Simulation summary

Si vacancy with added H near the interface of SiO2 on the polar faces of 4H-SiC, depth 3.2 Å in the 4H-SiC, SiO2 on Si-face (0001), interface 1 by r²SCAN (remark: one site in one model; the same calculation in HSE06 missed its lab check) → -1/-2 CTL referenced to the 4H-SiC VBM 1.68 eV, -2/-3 CTL referenced to the 4H-SiC VBM 2.30 eV